DFT results

We ran r²SCAN+U+rVV10 on VCrO3 (R3c) and found that its density is 5.09 g/cm³ and its energy above competing phases is 8 meV/atom.
We ran r2SCAN on Rh14Mg5B10 (Fmmm) and found that its theoretical band gap is 0.0 eV.
We ran r2SCAN on RuSrBaO4 (I4mm) and found that its bulk modulus is 132 GPa.
We ran HSE06 on Zr4BaS8 (R-3m) and found that its theoretical band gap is 0.0 eV.
We ran r2SCAN on Pt3U (Pm-3m) and found that its magnetic moment is 0.5 μB per atom.
When a H interstitial in BaGe2O5 (Cmce) is calculated with a hydrogen-like model (on r²SCAN's band mass) (remark: a hydrogen-like estimate), the defect's donor level, below the conduction-band bottom is 0.02 eV and the defect's deepest level, from the nearer band edge is 0.02 eV.
We ran r2SCAN on the (102) surface of GdNiSb2 (P4/nmm) and found that its work function is 4.4 eV.
When CrNa4O4 (P-1) is calculated with r2SCAN, the shear modulus is 29 GPa and the Young's modulus is 75 GPa.
When GaLa3O (Pm-3m) is calculated with r²SCAN+rVV10, the magnetic moment is 0.0 μB per atom.
When a CdI2(112) slab (I-42d) is calculated with r²SCAN+rVV10, the surface energy is 0.3 J/m².
When TaNiO4 (I41md) is calculated with r²SCAN+U, the bulk modulus is 190 GPa.
When CeBa6O8 (Fm-3m) is calculated with G0W0@r²SCAN, before the exciton, the theoretical band gap by G0W0, before the exciton is 4.64 eV.